When a pair made of Bi at a substitutional site and C at a substitutional site in diamond cubic Si in #227 (net charge -1, Cs with pseudo-C3v symmetry) is calculated with PBEsol at r2SCAN's lattice, the mean bond length d_C–Si from the defect C to its 3 nearest Si atoms (64-atom host supercell, 1×1×1 k-mesh) is 1.907 Å.
When a pair made of O-site C and a K interstitial in α-quartz SiO2 in #154 (charge state 0, C1 symmetry) is calculated with PBEsol at r2SCAN's lattice, the ⟨d(C–Si)⟩ over 3 Si neighbors of the defect C is 1.833 Å.